Calculated properties

When monoclinic RhSiTe(100) surface [P2_1/c] (Te termination above Rh) is calculated with r²SCAN, the empty surface states below conduction bottom is 0.12 eV and the tensile surface stress averaged over directions is 2.6 N/m.